Computed values

PBEsol predicts that Si: silicon with 1 Ni, 1 P and 2 H added, and 2 Si removed, structure 84c535 has a ΔE vs. initial structure of -0.39 eV.